Q: What does r²SCAN give for Bi3SnTa3WO16 (P-1)?
A: The shear modulus is 49 GPa and the Young's modulus is 127 GPa.

Task: estimate the r²SCAN result for TaMo4Ga (Cmmm).
Answer: volume 15.8 Å³ per atom

Task: estimate the r²SCAN+U result for Ba2CuIrO6 (I4/m).
Answer: density 7.82 g/cm³ and energy above competing phases 9 meV/atom

Q: What does r²SCAN give for Ba2SnS4 (P21/c)?
A: The density is 4.21 g/cm³, the energy above competing phases is -7 meV/atom and the cohesive energy is 4.42 eV/atom.
Experimentally, it has a density of 4.24 g/cm³ (α, monoclinic, X-ray diffraction).

Q: What does r²SCAN give for RbLi2Mn3SbAs2 (P4/nmm)?
A: The formation energy is -0.61 eV per atom.

Q: What does r²SCAN give for the (100) facet of zircon-type scandium vanadate?
A: The ionization potential is 7.88 eV.

Q: What does r²SCAN give for LiCu3ZnSi2S7 (Cc)?
A: The net magnetic moment is 0.00 μB per atom.

Q: What does r²SCAN give for Pd3B (Pnma)?
A: The bulk modulus is 192 GPa.